Computed values

Compound	Symmetry	Functional	Remark	θ_D from elastic constants [K]
YInSe2	R-3m	GGA-PBEsol	-	236.0
FeB-type HfSi	-	r²SCAN	-	409.9
InGa2AlAs4	I-4	GGA-PBEsol	-	311.9
SrCu2Al	R-3m	GGA-PBEsol	-	299.8
Pb4Sn2SeSTe4	Cm	PET-OMat-S (machine-learned potential)	-	132.9
HfTa2Mo	P4/mmm	N12	-	162.2
Ag2ZnIn	R3m	GGA-PBEsol	-	157.1
MgRh2In	P4/mmm	GGA-PBEsol	-	390.1
wolframite-type MgWO4	P2/c	GGA-PBEsol	-	465.2
NiSiP2	P-4m2	LDA	-	442.6
AuAsO4	C2/c	GGA-PBEsol	doubtful: it relaxed to a cell whose proportions differ from the given one's by over 8%	195.2
WRuN2	P3m1	HSE06	doubtful: it relaxed to a cell whose proportions differ from the given one's by over 8%	386.9
Mg3CdSe2Te2	R3m	GGA-PBEsol	-	193.7
Ba2Zn2OSe2F2	I4/mmm	GGA-PBEsol	-	269.3
KHBr2	C2/c	GGA-PBEsol	-	117.2
IrSnS	P21/c	GGA-PBEsol	-	362.7